First-principles data

compound; space group; theory; result
elemental bismuth; Cmcm; r2SCAN+rVV10; states at Fermi level with spin-orbit coupling 0.45 per eV per atom
ScPt2Zn4; P42/mnm; r²SCAN; "states at Fermi level with spin-orbit coupling 0.38 per eV per atom; cohesive energy with spin-orbit coupling 3.49 eV/atom"
Ba2Pd4BiAs3; P-4m2; r²SCAN; states at Fermi level with spin-orbit coupling 0.53 per eV per atom
Li5HgCd4; P4/mmm; r²SCAN; states at Fermi level with spin-orbit coupling 0.31 per eV per atom
Hf2As; Pnnm; r²SCAN; states at Fermi level with spin-orbit coupling 0.52 per eV per atom
SrGa2Sn2; I4/mmm; r²SCAN; states at Fermi level with spin-orbit coupling 0.32 per eV per atom
Hf2TaNi; P4/mmm; r²SCAN; "states at Fermi level with spin-orbit coupling 0.65 per eV per atom; cohesive energy with spin-orbit coupling 6.20 eV/atom"
SrLaSn2; Pmc21; r²SCAN; states at Fermi level with spin-orbit coupling 0.62 per eV per atom
Mg2IrPt; P4/mmm; r²SCAN; "states at Fermi level with spin-orbit coupling 0.42 per eV per atom; cohesive energy with spin-orbit coupling 4.32 eV/atom"
Sr2MnPt3As4; P-4m2; r²SCAN; states at Fermi level with spin-orbit coupling 0.30 per eV per atom
Hf3Ru4Sn; Pmmm; r²SCAN; states at Fermi level with spin-orbit coupling 0.06 per eV per atom
ScHf5Ru4; P4/mmm; r²SCAN; "states at Fermi level with spin-orbit coupling 0.32 per eV per atom; cohesive energy with spin-orbit coupling 6.50 eV/atom"
CuAuZn3; P21/m; r²SCAN; states at Fermi level with spin-orbit coupling 0.23 per eV per atom
ScMg2Ir; Cmcm; r²SCAN; "states at Fermi level with spin-orbit coupling 0.48 per eV per atom; cohesive energy with spin-orbit coupling 3.94 eV/atom"
USb2; P4/nmm; r2SCAN+rVV10; states at Fermi level with spin-orbit coupling 0.59 per eV per atom
LaIrSi2; Cmcm; r²SCAN; "states at Fermi level with spin-orbit coupling 0.47 per eV per atom; cohesive energy with spin-orbit coupling 5.89 eV/atom"
DyPt2Si2; P4/nmm; r²SCAN; states at Fermi level with spin-orbit coupling 0.45 per eV per atom
Sn4Bi; R-3m; r2SCAN+rVV10; states at Fermi level with spin-orbit coupling 0.55 per eV per atom
MnFeSn4; I4/mcm; r²SCAN; states at Fermi level with spin-orbit coupling 0.27 per eV per atom
ScAu2Zn2; P21/m; r²SCAN; states at Fermi level with spin-orbit coupling 0.32 per eV per atom
CuZn2SnSe4; I-42m; r2SCAN+rVV10; states at Fermi level with spin-orbit coupling 0.37 per eV per atom
V2NiAu; P4/mmm; r²SCAN; states at Fermi level with spin-orbit coupling 0.96 per eV per atom
Ca3Pt3Ga; Cmcm; r²SCAN; states at Fermi level with spin-orbit coupling 0.39 per eV per atom
Ru4Ga3Sn; P4/mmm; r²SCAN; states at Fermi level with spin-orbit coupling 0.78 per eV per atom
Cr2Pt8P; P4/mmm; r²SCAN; "states at Fermi level with spin-orbit coupling 0.82 per eV per atom; cohesive energy with spin-orbit coupling 5.05 eV/atom"
RhPtAl; Pnma; r²SCAN; "states at Fermi level with spin-orbit coupling 0.63 per eV per atom; cohesive energy with spin-orbit coupling 5.49 eV/atom"
Hf2AlSi; Amm2; r²SCAN; "states at Fermi level with spin-orbit coupling 0.48 per eV per atom; cohesive energy with spin-orbit coupling 5.74 eV/atom"
Hf4RhGa; I422; r²SCAN; states at Fermi level with spin-orbit coupling 0.57 per eV per atom
Hf2TiFe; Imm2; r²SCAN; "states at Fermi level with spin-orbit coupling 0.72 per eV per atom; cohesive energy with spin-orbit coupling 5.37 eV/atom"
NbVCTe2; P3m1; r2SCAN+rVV10; states at Fermi level with spin-orbit coupling 0.23 per eV per atom
Ag3Sb4Te8; C2/m; r2SCAN+rVV10; states at Fermi level with spin-orbit coupling 0.46 per eV per atom
TaNi6Al; P4/mmm; r²SCAN; "states at Fermi level with spin-orbit coupling 0.13 per eV per atom; cohesive energy with spin-orbit coupling 5.23 eV/atom"